DFT results

Within r2SCAN, (212)-oriented NiGe contact on (001)-oriented germanium, with carbon substituted for germanium at the interface (2D concentration of 0.78×10¹⁴ atoms per cm²) (remark: another sort of site lies lower; the contact is strongly strained; an idealized interface; this method failed its lab check) is found to have an interfacial segregation energy (Ge bulk reference) of -0.34 eV and a segregation energy E_seg from the NiGe interior of -0.75 eV.
Within r2SCAN+rVV10 with HSE06 band edges, tetragonal La2Pd2O5(110) on top of monoclinic SrAl4O7(100) is found to have a VBO (La2Pd2O5 − SrAl4O7) of 1.90 eV and a CBO (La2Pd2O5 − SrAl4O7) of -0.83 eV.
Within r2SCAN+rVV10, the interface between Zr(0001) and O-terminated PdCoO2(0001) (remark: this method failed its lab check) is found to have a separation work of 5.98 J m⁻², a Wad (capped at 2γ_metal) of 3.90 J m⁻² and a θc of 0 °.
Within r2SCAN, a largely disordered ZnZr/a-ZrO2 stack (remark: a learned potential made the glass; this method failed its lab check) is found to have an effective work function of 3.781 eV.
a crystalline PdTi/a-HfO2 stack, with 2 O/nm² at the interface was studied in r2SCAN with HSE06 band edges (remark: a learned potential made the glass; doubtful), where its hole barrier height equals 4.006 eV.
Within r2SCAN+rVV10, a tetragonal YSi2(001)/marcasite-type CuSe2(101) stack is found to have an ideal work of separation (W_sep) of 2.06 J m⁻², a minimum interfacial distance of 2.24 Å and a ΔΦ (YSi2 relative to CuSe2) of -0.58 eV.
Within r2SCAN with HSE06 band edges, the 6H-SiC(000-1)–MoN interface (remark: this method failed its lab check) is found to have an electron barrier height of 1.17 eV and a hole barrier height of 1.74 eV.
Within r2SCAN, (010)-oriented NiGe contact on (001)-oriented germanium, with arsenic substituted for germanium at the interface (2D concentration of 0.78×10¹⁴ atoms per cm²) (remark: the Fermi level reaches a band edge; an idealized interface; this method failed its lab check) is found to have a ΔφBn, doped minus clean interface of -0.01 eV.
Within r2SCAN+rVV10, an orthorhombic RuB2(001)/hexagonal AlN(11-20) stack is found to have a minimum interfacial distance of 2.16 Å and an interface dipole Δ of -0.59 eV.
Within r2SCAN with HSE06 band edges, a Co3Zr/a-ZrO2 stack (remark: a learned potential made the glass; doubtful) is found to have a hole barrier height of 3.897 eV.
Within r2SCAN+rVV10, an orthorhombic PbZrO3(001) (distorted by relaxation)/cubic Fe(100) stack (remark: an idealized interface; this method failed its lab check) is found to have a frozen-ion A/C of the interface of -1.3 m²/F and an excess equivalent oxide thickness Δteq at fixed ionic positions of -0.5 Å.
tetragonal HfO2(100) on top of cubic FeS2(100) was studied in r2SCAN+rVV10 with HSE06 band edges, where its VBO (HfO2 − FeS2) equals -0.53 eV and its CBO (HfO2 − FeS2) equals 3.53 eV.